First-principles data

| Formula | Symmetry | Theory | Elastic constant C11 [GPa] | Elastic constant C12 [GPa] | Elastic constant C44 [GPa] |
|---|---|---|---|---|---|
| CdSnBi2 | Fm-3m | PET-MAD-S 1.6 (machine-learned potential) | 32.13 | 57.77 | 7.57 |